Relaxed structures from a DFT study of the aqueous cleavage of the Si-C bond of SiF3-CH(SiH3)2 (a cluster model of SiC or SiCO) by HF; 3 further explicit waters

They can include metastable forms and fragments. Learned potentials proposed many of the starting structures.

The products' complex (1 C, 4 F, 14 H, 3 O and 3 Si atoms, singlet), relaxed in B3LYP-D4 in a continuum of water:
25
pbc="F F F"
F -1.13 0.724 -1.064
Si -0.816 0.064 0.437
F -0.61 -0.556 1.972
F 0.511 0.987 0.598
C 2.493 -0.719 -1.77
Si 3.606 0.692 -1.245
Si 2.609 -2.279 -0.742
F -0.643 -1.415 -0.217
O -2.354 0.629 0.939
O -4.03 1.915 -0.442
O -3.423 0.314 3.204
H 2.735 -0.973 -2.818
H 3.514 0.945 0.217
H 5.024 0.372 -1.558
H 3.251 1.949 -1.955
H 2.259 -2.009 0.676
H 1.706 -3.34 -1.258
H 3.999 -2.81 -0.771
H -3.681 2.772 -0.739
H -3.009 1.156 0.329
H -2.869 0.651 3.928
H -4.277 1.448 -1.258
H -2.749 0.475 1.888
H 1.449 -0.368 -1.762
H -3.565 -0.624 3.413

An intermediate (1 C, 4 F, 14 H, 3 O and 3 Si atoms, singlet), relaxed in B3LYP-D4 in a continuum of water:
25
pbc="F F F"
F -0.206 -0.172 2.688
Si -0.81 0.199 1.22
F -2.357 0.363 1.845
F -0.727 1.777 0.826
C -1.251 -1.079 -0.049
Si -2.882 -0.72 -0.919
Si -1.249 -2.814 0.684
F 2.848 1.768 1.735
O 1.552 0.941 -1.801
O 1.052 0.083 0.673
O 3.06 2.783 -0.437
H -0.475 -1.109 -0.833
H -3.054 0.731 -1.182
H -2.896 -1.433 -2.223
H -4.04 -1.2 -0.123
H 0.119 -3.206 1.104
H -1.732 -3.787 -0.33
H -2.147 -2.884 1.864
H 1.978 0.32 -2.415
H 1.223 0.333 -0.28
H 0.771 1.275 -2.271
H 2.982 2.224 0.822
H 1.688 0.626 1.202
H 2.578 2.168 -1.045
H 3.977 2.812 -0.756
